Simulation summary

crystal  space group  system  theory  result
Sn5As4P  I4/mmm, No. 139  (100) facet, 6.0 Å film  HISS  computed band-gap energy 0.00 eV
MoCo2Si3  R3m, No. 160  (11-20) facet, 7.6 Å film  GGA-PBEsol  work function φ 4.74 eV